DFT results

Co3NiCu2 (#99), +1% biaxial strain parallel to (001)
functional: EAM (force field)
volume: 11.4 Å³ per atom

Ba4O2TeSe (Amm2), on the lattice of Sr4O2TeSe
functional: DFT (r2SCAN)
calculated smallest direct gap: 1.952 eV

silicon carbide (SiC) (#156), +1% biaxial strain parallel to (11-20)
functional: DFT (LDA)
mean electron effective mass: 0.35 electron masses
expt.: unstrained SiC (alpha, wurtzite, P63mc): electron mass 0.6 m_e (300 K)

TeSO4 (#15)
functional: r2SCAN+D3(BJ)
remark: doubtful
mean electron effective mass: 1.85 electron masses

LiAgScAlS4 (#82)
functional: DFT (r2SCAN)
elastic constant C13: 44.75 GPa
elastic constant C33: 63.05 GPa
elastic constant C44: 20.17 GPa
Poisson's ratio (Hill average): 0.363
longitudinal speed of sound in a polycrystal: 4.921 km/s
transverse speed of sound in a polycrystal: 2.284 km/s

Pt2Ni3Pb4 (#156)
functional: r2SCAN+rVV10
density of states within about 0.2 eV of the Fermi level: 0.486 states/eV per atom

SbS (#186)
functional: rVV10
remark: doubtful
mean distance to the nearest neighbour: 2.785 Å
shortest distance from Sb to another atom: 2.785 Å

TaPd6Bi (#123)
functional: rev-vdW-DF2
density of states within about 0.2 eV of the Fermi level: 0.657 states/eV per atom

Mg6Te5Se (#12)
functional: hybrid DFT (HSE06)
volume: 25.0 Å³ per atom

manganese tetraboride (MnB4) (#71), +0.5% biaxial strain parallel to (001)
functional: DFT (r2SCAN)
net magnetic moment: 0.13 μB per atom

Ce2O2Cl5 (#65)
functional: MACE-MPA-0 (machine-learned potential)
volume: 28.5 Å³ per atom

Y4AuAsSe2 (#65)
functional: BEEF-vdW
remark: doubtful: it includes the strain energy of another functional's geometry
energy relative to the P2/m order: -15.40 meV/atom

V5Co (#65), -0.75% biaxial strain parallel to (001)
functional: PET-OMat-S (machine-learned potential)
energy relative to the unstrained cell: 1.061 meV/atom
mean in-plane stress, positive in tension: -1.787 GPa

NbRh8 (#139)
functional: DFT (r2SCAN)
volume: 14.1 Å³ per atom

Ba2PtCuZn6 (#225)
functional: TASK
calculated band gap: 0.00 eV

Rh2CoPtAl4 (#166)
functional: hybrid DFT (HSE06)
density of states within about 0.2 eV of the Fermi level: 0.144 states/eV per atom
spin polarisation near the Fermi level: 25.49 %
largest spin moment on one atom: 1.670 μB